Computed values

Rh migration by the interstitial mechanism in CoSi2 (Fm-3m) was studied in r²SCAN, where its Bader charge of Rh (at the transition state) equals -0.89 e, its magnetic moment of Rh (at the transition state) equals 0.02 μB, its relaxation volume (at the transition state) equals 16.7 Å³, its shortest Rh-Si distance (at the transition state) equals 2.33 Å and its shortest Rh-Co distance (at the transition state) equals 2.63 Å.

Within r²SCAN, rhodium interstitial in amorphous Ta₂O₅ (q = -1, average of the lowest-energy sites of the cells) (remark: a learned potential made the glass) is found to have a Bader charge of Rh of -0.05 e and a net spin moment of 0.0 μB.